bare (111) face of Cu2O, surface Cu atom (bonded to 2 O; 0.6 Å below the adsorbate-free surface's top heavy atom) beside reacted 1,3-dimethylimidazol-2-ylidene (turned into C5H8N2O (with O from the slab, with no bond to the surface)), θ = 0.81 nm⁻² by r2SCAN+rVV10 (remark: another termination may be more stable; the surface is metastable, as it has a lower form; includes a rearrangement of the slab; other products may be lower) -> shortest Cu–O bond length 1.86 angstrom, longest Cu–O bond length 1.87 angstrom